First-principles data

[HISS] Si dangling bond (backed by two O and one Si) with added NH2 near the interface of SiO2 on Si(001) (model 2), 0.9 Å into the amorphous SiO2 from interface 1 (remark: one site in one model; the defect moves or rebonds away from this site; the site was built around H, so may be tight; a lower structure may be missing; its depth differs with its charge; not checked against measurements): passivation reaction energy (negative if exothermic) exchanging atoms with N2 molecules and H2 molecules (Fermi level at mid-gap of Si) = -1.81 eV, passivation reaction energy (negative if exothermic) from NH3, releasing 1/2 H2 (Fermi level at mid-gap of Si) = -0.58 eV
[HISS] O vacancy complexed with NH near the m-HfO2(001)/a-SiO2 heterointerface, 2.0 Å into the amorphous SiO2 from interface 1 (remark: one site in one model; not checked against measurements): passivation reaction energy (negative if exothermic) exchanging atoms with N2 molecules and H2 molecules (Fermi level at mid-gap of monoclinic HfO2) = 0.01 eV, passivation reaction energy (negative if exothermic) from NH3, releasing H2 (Fermi level at mid-gap of monoclinic HfO2) = 1.23 eV